First-principles data

Formula & Symmetry & System & Method & Surface energy [J/m2] \\
\hline
Fe3Pt4Cu & P4/mmm & (111) surface & DFT (r2SCAN) & 2.13 \\